- Si in Fd-3m, Al on Si's site at the perfect screw dislocation, Burgers vector 1/2⟨110⟩, line along ⟨110⟩, core structure: glide set, reconstructed with a double period, one defect per 15.4 Å of line: HSE06 on r²SCAN geometries (remark: not checked against measurements) ground-state charge of the core-segregated defect with EF at the middle of the band gap -1 e, most stable charge state in the bulk with the Fermi level at mid-gap -1 e
- SiC in P63mc, interstitial N at the C core of the basal 30° Shockley partial, 4H polytype, Burgers vector 1/3⟨1-100⟩, line along ⟨11-20⟩, glide plane (0001), core structure: glide set, with its core atoms paired along the line, one defect per 12.3 Å of line: HSE06 on r²SCAN geometries (remark: not checked against measurements) ground-state charge of the core-segregated defect with EF at the middle of the band gap 1 e, most stable charge state in the bulk with the Fermi level at mid-gap 0.00 e, ε(+1/-1) − E_VBM,bulk at the core 1.80 eV, ε(+3/+1) − E_VBM in the bulk 0.67 eV, ε(+1/0) − E_VBM in the bulk 0.96 eV, ε(0/-1) − E_VBM in the bulk 1.99 eV